Computed values

cubic Nb [Im-3m], in tension along [111], other stresses relaxed
functional: RPBE
true tensile stress (at 15% tensile strain): 12.4 GPa
true tensile stress (at 17.5% tensile strain): 15.1 GPa
true tensile stress (at 20% tensile strain): 17.6 GPa
true tensile stress (at 22.5% tensile strain): 19.9 GPa
true tensile stress (at 25% tensile strain): 21.8 GPa
true tensile stress (at 27.5% tensile strain): 23.3 GPa

BAs [F-43m], under a constant hydrostatic pressure of 8 GPa, in tension along [100], other stresses relaxed, stress and strain counted from the hydrostatic state
functional: RPBE
true tensile stress (at 1% tensile strain): 2.61 GPa
true tensile stress (at 2.5% tensile strain): 6.53 GPa
true tensile stress (at 5% tensile strain): 13.1 GPa
true tensile stress (at 7.5% tensile strain): 19.5 GPa
true tensile stress (at 10% tensile strain): 25.8 GPa
true tensile stress (at 12.5% tensile strain): 31.7 GPa

NiSi2 [Fm-3m], fluorite-type structure, in tension along [111], other stresses relaxed
functional: r²SCAN
true tensile stress (at 15% tensile strain): 19.8 GPa
true tensile stress (at 17.5% tensile strain): 20.8 GPa
true tensile stress (at 20% tensile strain): 22.4 GPa
true tensile stress (at 22.5% tensile strain): 23.8 GPa
true tensile stress (at 25% tensile strain): 25.4 GPa

hexagonal Co [P63/mmc], under a constant hydrostatic tension of 2 GPa, in tension along [0001], other stresses relaxed, stress and strain counted from the hydrostatic state
functional: r²SCAN
remark: past the first instability in PBEsol
true tensile stress (at 27.5% tensile strain): 35.6 GPa
true tensile stress (at 30% tensile strain): 36.0 GPa
true tensile stress (at 32.5% tensile strain): 35.9 GPa
true tensile stress (at 35% tensile strain): 35.5 GPa
true tensile stress (at 37.5% tensile strain): 34.8 GPa